Formula  System  Theory  Remark  Result
Ti-doped In₂O₃ (Ia-3, 9.5×10²⁰ cm⁻³, 3.12% of In sites substituted)  neutral dopant in a periodic supercell, site coordinated by 6 O, undoped r2SCAN lattice parameters, site symmetry 2, without SOC  HSE06 on r2SCAN geometries  not checked against measurements; another form is close in energy, and other methods may prefer it  ΔE_VBM (doped minus undoped, host cores aligned) -0.032 eV; fraction of spectral weight preserved at the valence band edge 93 %; titanium character of the valence band edge 0.0 %; conduction-band shift ΔEc relative to the undoped crystal, aligned at the host cores -0.047 eV; unfolded spectral weight of the conduction band minimum 98 %; Ti contribution to the conduction band minimum 0.5 %
2H-phase MoTe₂ (P63/mmc) with 12.5% substitution of Nb for Mo (dopant density 1.6×10²¹ cm⁻³)  bulk layered material, ordered neutral dopants, lattice constants fixed at pristine r2SCAN+rVV10 values, SOC neglected  HSE06 on r2SCAN+rVV10 geometries  not checked against measurements  ΔE_VBM (doped minus undoped, host cores aligned) 0.171 eV; fraction of spectral weight preserved at the valence band edge 94 %; niobium character of the valence band edge 8.1 %; VBM spin splitting (minority − majority) 0.055 eV; conduction-band shift ΔEc relative to the undoped crystal, aligned at the host cores 0.081 eV; unfolded spectral weight of the conduction band minimum 95 %
Si₃Ge (space group P-4m2) in which B replaces 3.12% of the Ge atoms (3.8×10²⁰ cm⁻³)  ordered alloy, neutral dopants in a periodic supercell, undoped r2SCAN lattice parameters, without SOC  LAK on r2SCAN geometries  not checked against measurements  ΔE_VBM (doped minus undoped, host cores aligned) 0.037 eV; fraction of spectral weight preserved at the valence band edge 99 %; boron character of the valence band edge 1.1 %; conduction-band shift ΔEc relative to the undoped crystal, aligned at the host cores 0.039 eV; unfolded spectral weight of the conduction band minimum 98 %; B contribution to the conduction band minimum 0.3 %
InAs (F-43m) with Zn on 3.7% of the In sites (6.6×10²⁰ cm⁻³)  periodic array of neutral dopants, at the undoped r2SCAN+rVV10 lattice, no spin-orbit coupling  HSE06 on r2SCAN geometries  not checked against measurements  ΔE_VBM (doped minus undoped, host cores aligned) 0.078 eV; fraction of spectral weight preserved at the valence band edge 99 %; zinc character of the valence band edge 1.3 %; conduction-band shift ΔEc relative to the undoped crystal, aligned at the host cores 0.062 eV; unfolded spectral weight of the conduction band minimum 100 %; Zn contribution to the conduction band minimum 1.4 %